Relaxed structures from a DFT study of gaseous MoO2Cl2(thf); name: dichlorodioxo(tetrahydrofuran)molybdenum

They can include metastable forms and fragments. An ion may have rearranged or come apart. Learned potentials proposed many of the starting structures.

The neutral form of MoO2Cl2(thf) (4 C, 2 Cl, 8 H, 1 Mo and 3 O atoms, singlet), relaxed in ωB97X-D3(BJ):
18
pbc="F F F"
Mo -0.693 -0.2 2.639
O -0.286 -1.797 2.451
O -1.284 -0.118 4.187
Cl 1.107 1.182 2.896
Cl -2.621 0.347 1.53
C 0.524 -0.703 -1.827
C 0.864 0.795 -1.643
C 0.117 1.183 -0.371
O 0.1 -0.03 0.4
C -0.195 -1.094 -0.527
H 1.436 -1.299 -1.971
H -0.126 -0.877 -2.697
H 1.946 0.932 -1.5
H 0.556 1.412 -2.499
H 0.61 1.953 0.235
H -0.925 1.486 -0.575
H -1.289 -1.146 -0.658
H 0.158 -2.026 -0.07

The cation of MoO2Cl2(thf) (4 C, 2 Cl, 8 H, 1 Mo and 3 O atoms, charge +1, doublet), relaxed in ωB97X-D3(BJ):
18
pbc="F F F"
Mo -1.412 -0.179 2.647
O -1.8 -1.3 1.47
O -0.557 1.002 1.842
Cl -3.259 0.684 3.508
Cl -0.103 -1.122 4.166
C 0.728 -0.94 -1.428
C 1.572 0.078 -0.647
C 0.813 1.375 -0.873
O -0.565 0.996 -1.058
C -0.677 -0.388 -1.254
H 0.814 -1.966 -1.044
H 0.992 -0.953 -2.498
H 1.595 -0.157 0.428
H 2.607 0.145 -1.007
H 0.821 2.141 -0.083
H 1.058 1.876 -1.835
H -1.448 -0.546 -2.031
H -1.179 -0.746 -0.303

The anion of MoO2Cl2(thf) (4 C, 2 Cl, 8 H, 1 Mo and 3 O atoms, charge -1, doublet), relaxed in ωB97X-D3(BJ):
18
pbc="F F F"
Mo 2.024 -2.163 -0.567
O 2.809 -3.627 -0.913
O 0.328 -2.202 -0.441
Cl 2.946 -1.136 1.336
Cl 2.68 -0.475 -2.066
C -0.659 0.516 1.271
C 0.12 1.313 0.201
C -0.729 1.126 -1.061
O -2.066 0.964 -0.586
C -1.949 0.097 0.541
H -0.881 1.143 2.15
H -0.093 -0.362 1.612
H 0.173 2.381 0.47
H 1.148 0.949 0.065
H -0.714 1.989 -1.745
H -0.408 0.224 -1.612
H -2.864 0.211 1.146
H -1.866 -0.95 0.199

The neutral form of MoOCl2(thf) (4 C, 2 Cl, 8 H, 1 Mo and 2 O atoms, triplet), relaxed in ωB97X-D3(BJ):
17
pbc="F F F"
Mo -0.795 -2.527 0.65
O -2.369 -3.021 0.596
Cl 0.081 -2.316 2.786
Cl 0.551 -3.38 -1.033
C 0.185 1.424 -1.145
C 0.57 1.713 0.309
C -0.155 0.612 1.066
O -0.159 -0.518 0.142
C 0.23 -0.095 -1.201
H 0.869 1.879 -1.875
H -0.834 1.788 -1.355
H 0.267 2.713 0.648
H 1.659 1.618 0.447
H -1.204 0.87 1.282
H 0.337 0.28 1.988
H -0.47 -0.551 -1.913
H 1.239 -0.49 -1.391

The cation of MoOCl2(thf) (4 C, 2 Cl, 8 H, 1 Mo and 2 O atoms, charge +1, doublet), relaxed in ωB97X-D3(BJ):
17
pbc="F F F"
Mo -0.853 1.733 1.701
O -0.203 1.065 3.039
Cl 0.11 3.596 0.964
Cl -3.059 1.553 1.503
C -0.129 -1.355 -1.193
C 1.293 -0.931 -0.811
C 1.117 0.482 -0.285
O -0.272 0.476 0.275
C -0.973 -0.8 -0.065
H -0.24 -2.446 -1.27
H -0.433 -0.911 -2.154
H 1.985 -0.949 -1.665
H 1.701 -1.586 -0.027
H 1.793 0.759 0.534
H 1.116 1.258 -1.063
H -0.953 -1.419 0.844
H -2.001 -0.525 -0.327

The anion of MoOCl2(thf) (4 C, 2 Cl, 8 H, 1 Mo and 2 O atoms, charge -1, doublet), relaxed in ωB97X-D3(BJ):
17
pbc="F F F"
Mo 1.347 1.562 2.338
O -0.041 1.883 1.484
Cl 2.894 3.272 2.716
Cl 1.695 -0.624 3.093
C 0.56 -0.915 -0.653
C -0.029 0.282 -1.434
C -1.533 0.216 -1.113
O -1.785 -1.122 -0.688
C -0.651 -1.467 0.109
H 0.96 -1.676 -1.342
H 1.363 -0.613 0.034
H 0.402 1.235 -1.096
H 0.152 0.18 -2.516
H -2.187 0.422 -1.975
H -1.776 0.92 -0.296
H -0.727 -0.995 1.105
H -0.644 -2.561 0.234

The neutral form of MoO2Cl(thf) (4 C, 1 Cl, 8 H, 1 Mo and 3 O atoms, doublet), relaxed in ωB97X-D3(BJ):
17
pbc="F F F"
Mo -1.112 -1.738 1.682
O -0.401 -1.445 3.186
O -2.791 -1.598 1.589
Cl -0.204 -3.528 0.5
C 0.67 1.65 -0.364
C 0.64 0.696 -1.563
C 0.513 -0.671 -0.909
O -0.251 -0.404 0.314
C -0.351 1.03 0.575
H 0.409 2.685 -0.627
H 1.667 1.655 0.104
H -0.236 0.901 -2.198
H 1.54 0.763 -2.19
H 1.479 -1.098 -0.602
H -0.043 -1.416 -1.489
H -1.384 1.334 0.349
H -0.145 1.183 1.644

The cation of MoO2Cl(thf) (4 C, 1 Cl, 8 H, 1 Mo and 3 O atoms, charge +1, singlet), relaxed in ωB97X-D3(BJ):
17
pbc="F F F"
Mo -1.438 -1.943 0.822
O -0.35 -3.118 1.218
O -2.138 -1.417 2.22
Cl -2.94 -2.673 -0.634
C 0.668 1.698 0.093
C 1.302 0.833 -1.004
C 0.953 -0.582 -0.588
O -0.374 -0.417 0.099
C -0.673 1.037 0.333
H 1.275 1.684 1.011
H 0.54 2.745 -0.217
H 2.391 0.964 -1.068
H 0.87 1.065 -1.989
H 1.629 -1.008 0.167
H 0.793 -1.289 -1.413
H -1.067 1.113 1.356
H -1.44 1.308 -0.405

The anion of MoO2Cl(thf) (4 C, 1 Cl, 8 H, 1 Mo and 3 O atoms, charge -1, triplet), relaxed in ωB97X-D3(BJ):
17
pbc="F F F"
Mo -1.823 -2.155 1.23
O -2.208 -0.666 2.003
O -0.445 -2.346 0.214
Cl -3.273 -4.022 1.545
C -0.386 1.22 -0.343
C 0.349 0.384 -1.417
C 1.701 0.066 -0.756
O 1.893 1.07 0.241
C 0.604 1.24 0.829
H -1.342 0.775 -0.033
H -0.58 2.243 -0.706
H -0.189 -0.545 -1.653
H 0.487 0.963 -2.345
H 2.56 0.109 -1.445
H 1.655 -0.931 -0.284
H 0.384 0.409 1.523
H 0.611 2.185 1.395
